First-principles data

BaPbTe2 (R-3m) by r2SCAN => lowest zone-center optical phonon frequency (negative if imaginary) 39.43 cm⁻¹, mean κ_lat (T = 300 K) 0.888 W/m·K, lattice thermal conductivity κ_⊥ (normal to c) at 300 K 0.868 W/m·K, κ_L along the c axis at 300 K 0.928 W/m·K, lattice thermal conductivity (κ_xx + κ_yy + κ_zz)/3 at 300 K with one isotope per element 0.890 W/m·K